First-principles data

According to DFT-HSE06, YScZn2 (P4/mmm) has an elastic constant C13 of 49.51 GPa, an elastic constant C33 of 112.2 GPa, an elastic constant C44 of 61.18 GPa, a Poisson's ratio (Hill average) of 0.230, a longitudinal speed of sound in a polycrystal of 4.973 km/s and a transverse speed of sound in a polycrystal of 2.944 km/s. According to DFT-HSE06, tetragonal HfTiInAl intermetallic (P4mm) has an elastic constant C13 of 67.34 GPa, an elastic constant C33 of 183.8 GPa, an elastic constant C44 of 88.40 GPa, a Poisson's ratio (Hill average) of 0.241, a longitudinal speed of sound in a polycrystal of 5.002 km/s and a transverse speed of sound in a polycrystal of 2.921 km/s. At the DFT (LDA) level, trigonal Sr3SSe2 (P-3m1) shows an elastic constant C13 of 37.13 GPa, an elastic constant C33 of 83.89 GPa, an elastic constant C44 of 43.91 GPa, a Poisson's ratio (Hill average) of 0.241, a longitudinal speed of sound in a polycrystal of 4.631 km/s and a transverse speed of sound in a polycrystal of 2.704 km/s. According to DFT-HSE06, Ca2PdH4 (I4/mmm) has an elastic constant C13 of 24.58 GPa, an elastic constant C33 of 98.24 GPa, an elastic constant C44 of 20.74 GPa, a Poisson's ratio (Hill average) of 0.250, a longitudinal speed of sound in a polycrystal of 4.892 km/s and a transverse speed of sound in a polycrystal of 2.826 km/s. According to DFT-PBEsol, rhombohedral Nb2Fe3Co intermetallic (R-3m) has an elastic constant C13 of 148.1 GPa, an elastic constant C33 of 388.5 GPa, an elastic constant C44 of 108.8 GPa, a largest spin moment on one atom of 1.023 μB, a Poisson's ratio (Hill average) of 0.286 and a longitudinal speed of sound in a polycrystal of 6.591 km/s. At the DFT-PBEsol level, rhombohedral magnesium mercury zinc telluride Mg2Hg2Zn3Te7 (R3m) shows an elastic constant C13 of 28.03 GPa, an elastic constant C33 of 73.63 GPa, an elastic constant C44 of 13.31 GPa, a Poisson's ratio (Hill average) of 0.335, a longitudinal speed of sound in a polycrystal of 3.306 km/s and a transverse speed of sound in a polycrystal of 1.646 km/s. At the N12 level, tetragonal Na2Mg2AsSb (P4mm) shows an elastic constant C13 of 17.21 GPa, an elastic constant C33 of 56.62 GPa, an elastic constant C44 of 16.18 GPa, a Poisson's ratio (Hill average) of 0.241, a longitudinal speed of sound in a polycrystal of 4.237 km/s and a transverse speed of sound in a polycrystal of 2.475 km/s. According to DFT-PBEsol, tetragonal YPt2Cu intermetallic (P4/mmm) has an elastic constant C13 of 126.8 GPa, an elastic constant C33 of 260.0 GPa, an elastic constant C44 of 67.71 GPa, a Drude plasma energy (mean over directions) of 3.689 eV, a Drude plasma energy (in the basal plane) of 3.551 eV and a Drude plasma energy (along c) of 3.952 eV. At the DFT-PBEsol level, tetragonal GaB4P4Sb (I-4) shows an elastic constant C13 of 78.67 GPa, an elastic constant C33 of 250.7 GPa, an elastic constant C44 of 133.8 GPa, a Poisson's ratio (Hill average) of 0.175, a Vickers hardness (empirical estimate) of 16.84 GPa and a longitudinal speed of sound in a polycrystal of 8.184 km/s. At the HISS level, NaBHfO4 (I-4) shows an elastic constant C13 of 33.73 GPa, an elastic constant C33 of 103.3 GPa, an elastic constant C44 of 23.69 GPa, a Poisson's ratio (Hill average) of 0.266, a longitudinal speed of sound in a polycrystal of 4.615 km/s and a transverse speed of sound in a polycrystal of 2.607 km/s. At the DFT-PBEsol level, CrMoPt8 (P4/m) shows an elastic constant C13 of 215.9 GPa, an elastic constant C33 of 392.8 GPa, an elastic constant C44 of 147.3 GPa, a largest spin moment on one atom of 1.994 μB, a Poisson's ratio (Hill average) of 0.313 and a longitudinal speed of sound in a polycrystal of 4.724 km/s. According to SOGGA11, rhombohedral scandium zinc oxide Sc2ZnO4 (R3m) has an elastic constant C13 of 79.56 GPa, an elastic constant C33 of 191.6 GPa, an elastic constant C44 of 46.88 GPa, a Poisson's ratio (Hill average) of 0.336, a longitudinal speed of sound in a polycrystal of 6.990 km/s and a transverse speed of sound in a polycrystal of 3.472 km/s. At the DFT-HSE06 level, NaLiSn2Br6 (R3) shows an elastic constant C13 of 3.92 GPa, an elastic constant C33 of 11.11 GPa, an elastic constant C44 of 4.22 GPa, a Poisson's ratio (Hill average) of 0.283, a longitudinal speed of sound in a polycrystal of 1.897 km/s and a transverse speed of sound in a polycrystal of 1.044 km/s. According to DFT-PBEsol, trigonal scandium indium aluminum oxide ScInAl2O6 (P-3m1) has an elastic constant C13 of 143.0 GPa, an elastic constant C33 of 312.5 GPa, an elastic constant C44 of 124.3 GPa, a Poisson's ratio (Hill average) of 0.292, a longitudinal speed of sound in a polycrystal of 8.251 km/s and a transverse speed of sound in a polycrystal of 4.472 km/s. At the DFT-PBEsol level, Fe2Co3Ni (P4mm) shows an elastic constant C13 of 172.0 GPa, an elastic constant C33 of 310.8 GPa, an elastic constant C44 of 121.8 GPa, a largest spin moment on one atom of 2.396 μB, a Poisson's ratio (Hill average) of 0.332 and a longitudinal speed of sound in a polycrystal of 6.031 km/s. At the DFT-HSE06 level, trigonal titanium niobium phosphide TiNbP2 (P-3m1) shows an elastic constant C13 of 160.8 GPa, an elastic constant C33 of 324.9 GPa, an elastic constant C44 of 190.1 GPa, a Poisson's ratio (Hill average) of 0.239, a longitudinal speed of sound in a polycrystal of 7.638 km/s and a transverse speed of sound in a polycrystal of 4.472 km/s. At the DFT-HSE06 level, Zr2TiRh (P4/mmm) shows an elastic constant C13 of 104.3 GPa, an elastic constant C33 of 176.1 GPa, an elastic constant C44 of 52.42 GPa, a Poisson's ratio (Hill average) of 0.332, a longitudinal speed of sound in a polycrystal of 5.250 km/s and a transverse speed of sound in a polycrystal of 2.632 km/s. According to HISS, trigonal strontium zincate (P3_121) has an elastic constant C13 of 76.33 GPa, an elastic constant C33 of 145.7 GPa, an elastic constant C44 of 38.24 GPa, a Poisson's ratio (Hill average) of 0.347, a longitudinal speed of sound in a polycrystal of 5.532 km/s and a transverse speed of sound in a polycrystal of 2.675 km/s. According to DFT-PBEsol, rhombohedral Ge3Si4C7 (R3m) has an elastic constant C13 of 58.81 GPa, an elastic constant C33 of 499.1 GPa, an elastic constant C44 of 145.7 GPa, a Poisson's ratio (Hill average) of 0.177, a Vickers hardness (empirical estimate) of 25.60 GPa and a longitudinal speed of sound in a polycrystal of 9.832 km/s. According to DFT-HSE06, tetragonal Nb2Pb intermetallic (I4/mmm) has an elastic constant C13 of 106.6 GPa, an elastic constant C33 of 254.5 GPa, an elastic constant C44 of 89.71 GPa, a Poisson's ratio (Hill average) of 0.275, a longitudinal speed of sound in a polycrystal of 4.918 km/s and a transverse speed of sound in a polycrystal of 2.739 km/s. According to DFT-PBEsol, rhombohedral SrPd2In intermetallic (R-3m) has an elastic constant C13 of 21.41 GPa, an elastic constant C33 of 63.02 GPa, an elastic constant C44 of 16.67 GPa, a Drude plasma energy (mean over directions) of 5.989 eV, a Drude plasma energy (in the basal plane) of 6.768 eV and a Drude plasma energy (along c) of 3.997 eV. According to DFT-PBEsol, tetragonal strontium actinium gallium oxide SrAcGaO4 (I4mm) has an elastic constant C13 of 119.7 GPa, an elastic constant C33 of 195.7 GPa, an elastic constant C44 of 76.67 GPa, a Poisson's ratio (Hill average) of 0.300, a longitudinal speed of sound in a polycrystal of 5.502 km/s and a transverse speed of sound in a polycrystal of 2.940 km/s. At the DFT-PBEsol level, rhombohedral KAsTe2 (R3m) shows an elastic constant C13 of 20.07 GPa, an elastic constant C33 of 55.89 GPa, an elastic constant C44 of 17.81 GPa, a Poisson's ratio (Hill average) of 0.266, a longitudinal speed of sound in a polycrystal of 3.398 km/s and a transverse speed of sound in a polycrystal of 1.919 km/s. According to DFT-PBEsol, rhombohedral Cd2Zn3S2Se3 (R3m) has an elastic constant C13 of 41.64 GPa, an elastic constant C33 of 113.7 GPa, an elastic constant C44 of 19.77 GPa, a Poisson's ratio (Hill average) of 0.336, a longitudinal speed of sound in a polycrystal of 4.249 km/s and a transverse speed of sound in a polycrystal of 2.113 km/s.